Within r2SCAN+rVV10, the reaction BuSH → SBu* + H* (by S-H scission, opening one of the surface's Si-O bonds; BuSH = butanethiol) on (101) surface of α-cristobalite SiO2 with 4.9 Si–H bonds per nm² (cell footprint 1.63 nm²) is found to have a Bader net atomic charge of the reacting Si at the saddle point of 3.11 e, a Bader net atomic charge of the reacting O at the saddle point of -1.55 e, a Bader net atomic charge of the reacting S at the saddle point of -0.64 e and a Bader net atomic charge of the reacting H at the saddle point of 0.57 e.
a shorted metal-ferroelectric-metal structure of Pca2_1 Hf0.5Zr0.5O2(001) with Mo(110) as top and bottom electrodes (8 cation layers thick, ordered alloy under +2% biaxial strain, bcc Mo strained to match the film, abrupt interfaces, single domain, polarization relative to cubic fluorite) was studied in RPBE on r2SCAN+rVV10 geometries (remark: the same calculation in r2SCAN+rVV10 missed its lab check; includes any change in the interface's bonding), where its electron barrier change ΔΦ_n upon polarization switching (away from the electrode minus toward it) equals 0.09 eV.
Within rev-vdW-DF2, cyclo-CH(CH2CH3)CH2CH2CH2CH2 adsorbed on Rh(211) (remark: this method missed its lab check on binding energies) is found to have an adsorption Gibbs free energy ΔG_ads(T, p) at T = 200 °C and p = 10 Pa, harmonic approximation of 0.23 eV, an adsorption Gibbs free energy ΔG_ads(T, p) at T = 300 °C and p = 10 Pa, harmonic approximation of 0.49 eV and an adsorption Gibbs free energy ΔG_ads(T, p) at T = 400 °C and p = 10 Pa, harmonic approximation of 0.75 eV.
Within harmonic transition-state theory on rev-vdW-DF2, *CH2CCH2 + *O → *CH2CCH + *OH on Ru(0001) (remark: this method missed its lab check on barriers) is found to have a log10 k_fwd (s⁻¹ per site, unit coverages) at 200 °C of -1.1, a log10 k_fwd (s⁻¹ per site, unit coverages) at 300 °C of 1.4, a log10 k_fwd (s⁻¹ per site, unit coverages) at 400 °C of 3.1 and a log10 of the reverse rate constant in s⁻¹ at 300 °C, per site at unit coverages of 2.8.
ZrO2:Ca (3.12 cat%) in the monoclinic P21/c phase with compensating V_O on 1.56% of sites (epitaxially strained to the (001) plane of the polar phase at -1% biaxial strain, in its own lowest-energy orientation, single Zr31CaO63 SQS) was studied in r2SCAN+rVV10, where its ρ equals 5.822 g/cm³ and its effective infrared-active mode frequency equals 357 cm-1.
The hydrogen interstitial (H_i) in zincblende Ge0.5Si0.5 in F-43m (ordered structure, +1 charge state, electron-phonon scattering neglected) was studied in PBEsol (partly with r2SCAN force constants) + T-matrix and Boltzmann transport (remark: the same calculation in r2SCAN missed its lab check on dopants that give free carriers; the real, disordered material conducts heat much less well; rough, as an atom is too loosely held to be harmonic), where its κ_L at room temperature with 1 × 10¹⁷ defects/cm³ equals 108 W/m-K, its lattice thermal conductivity at room temperature for a defect concentration of 1 × 10¹⁸ cm⁻³ equals 106 W/m-K, its 300 K lattice thermal conductivity at a defect density of 1E19 cm-3 equals 95.0 W/m-K, its lattice thermal conductivity (LTC) with 1 × 10^20 defects/cm^3 at room temperature equals 66.6 W/m-K and its phonon thermal conductivity at room temperature and a defect density of 1 × 10²¹ cm⁻³ equals 33.8 W/m-K.
Gold replacing tin (AuSn) in tetragonal rutile tin(IV) oxide (+1 charge state, 1 × 10²⁰ defects per cm³, excluding phonon scattering by free carriers) was studied in PBEsol (partly with r2SCAN force constants) + T-matrix and Boltzmann transport (remark: the same calculation in r2SCAN missed its lab check on dopants that give free carriers; the defect's scattering is probably a little low), where its in-plane (⊥ c) lattice thermal conductivity at room temperature equals 27.7 W/m-K and its lattice thermal conductivity along the c axis at room temperature equals 41.1 W/m-K.
Zn/Hf co-substituted wurtzite AlN with cation-site fractions of 8.33% Zn and 8.33% Hf ((0001) layer biaxially strained by -3%, one Al40Zn4Hf4N48 quasirandom cell, no configurational averaging) was studied in DFT-PBEsol (remark: the same calculation in r2SCAN+rVV10 missed its lab check), where its ε_∞,⊥ equals 5.00 and its electronic contribution-only relative permittivity ε_∞,33, 3 ∥ c equals 5.38.